Computed values

At the r2SCAN+rVV10 level, a (100)-oriented surface of half-Heusler PdSbY (another cut) (remark: may be polar) shows a surface energy σ of 1.35 J/m^2.

At the r2SCAN+rVV10 level, the (111) surface of Hf2TcPd (space group Fm-3m) shows a surface energy σ of 2.46 J/m^2.

According to GGA-PBE, the (100) surface of BaGa4 (space group I4/mmm) has a surface energy σ of 0.64 J/m^2.

According to GGA-PBE, a (110)-oriented surface of tetragonal Mo5Si3 has a surface energy σ of 2.38 J/m^2.